First-principles data

[DFT-PBEsol] Ge₃N₄ (germanium nitride) (#176), isostructural with β-Si₃N₄, [101̄0] tensile strain under uniaxial stress conditions (remark: not checked against measurements): engineering strain corresponding to the ideal tensile strength = 17.5 %
[RPBE] IrSi (Pnma), MnP-type structure, axes b < a < c, in tension along [100], other stresses relaxed (remark: not checked against measurements; the crystal gives way abruptly): engineering strain corresponding to the ideal tensile strength = 5.6 %
[RPBE] TaC (tantalum carbide) (#225), under uniaxial tension along [111], all other stress components relaxed (remark: not checked against measurements; in r2SCAN an instability sets in before the peak): engineering strain corresponding to the ideal tensile strength = 32.5 %
[DFT-PBEsol] NaCl (Fm-3m), in tension along [110], other stresses relaxed (remark: not checked against measurements; in r2SCAN an instability sets in before the peak): engineering strain corresponding to the ideal tensile strength = 30 %
[RPBE] IrAl₃ (#194), Na₃As-type phase, stretched in the [101̄0] direction under uniaxial stress conditions (remark: not checked against measurements): engineering strain corresponding to the ideal tensile strength = 11.2 %
[DFT-PBEsol] AlN (aluminum nitride) (#186), periodically ordered alloy containing 1 B_Al per 8 Al lattice sites, WZ structure, P3m1 Al₇BN₈ cell, charge state q = 0, tension ∥ [0001], other σij = 0 (remark: not checked against measurements; the structure may change to another form before the highest stress; earlier instabilities weren't tested): engineering strain corresponding to the ideal tensile strength = 21.2 %, change in ideal tensile strength relative to the pure host = -19.2 %
[RPBE] InP (F-43m), ordered alloy with N on 1 of 8 P sites, neutral In8P7N cell of symmetry F-43m, in tension along [111], other stresses relaxed (remark: not checked against measurements; the structure may change to another form before the highest stress; the functionals may not fail in the same way; earlier instabilities weren't tested): engineering strain corresponding to the ideal tensile strength = 17 %, change in ideal tensile strength relative to the pure host = -21.4 %
[DFT-PBEsol] Ga₂O₃ (gallium oxide) (#167), corundum prototype, [21̄1̄0] tensile test, uniaxial stress state (remark: not checked against measurements; in r2SCAN an instability sets in before the peak): engineering strain corresponding to the ideal tensile strength = 11.9 %